Calculated properties

compound & symmetry & case & theory & remark & formation energy [eV/atom] & experiment \\
\hline
monoclinic ordered Mg$_{0.25}$Zn$_{0.75}$O & Cm, No. 8 & - & r²SCAN & - & -2.0 & - \\
alpha-quartz silicon(IV) oxide & - & - & GGA-PBEsol & doubtful: it includes the strain energy of another functional's geometry & -2.8 & formation enthalpy -910.9 kJ/mol (low quartz (α-quartz), 298 K) \\
B2 ruthenium monosilicide & - & - & GGA-PBEsol & - & -0.7 & RuSi (phase not stated): formation enthalpy -84.5 kJ/mol (298 K) \\
monoclinic Sn$_2$Ge$_2$SSe$_3$ & Pm, No. 6 & 2D sheet, 1 layer & PET-MAD-S 1.6 (machine-learned potential) & doubtful: it includes the strain energy of another functional's geometry & -0.3 & - \\